{"formula": "Co", "sg": "P63/mmc", "case": "cleavage through a sheet of Ca on Co sites in the (0001) plane, 4.78 Ca per nm² or 1 per 4 primitive cells of the plane, neutral cell, cut between atomic planes 1.98 Å apart", "xc": "r²SCAN on rescaled PBEsol geometries", "remark": "not checked against measurements", "change in work of separation per Ca solute atom vs. the undoped crystal, without surface relaxation [eV]": -0.86, "ideal cleavage strength (rigid separation, estimated at the opening where the PBEsol stress peaks) [GPa]": 26.8, "relative change in peak traction with respect to the pure crystal, estimated at the PBEsol peak opening [%]": -22.9}